Computed values

a mean-field microkinetic model on r2SCAN+rVV10//rev-vdW-DF2 (worse than guessing on published processes) gives thermal ALD of Ni on Ni(111) from Ni(EtCp)2, then O2, then H2 (doses: 10 Pa for 2 s then 100 Pa for 10 s then 100 Pa for 10 s, with 5 s purges) (remark: this model missed its lab check; the model has no sink for the precursor's carbon, so any that stays limits growth; no growth of Ni, with solid C favoured; that may be false, as this functional puts deposition too far uphill) a net Ni growth per cycle at 100 °C of 0.14 atoms/nm².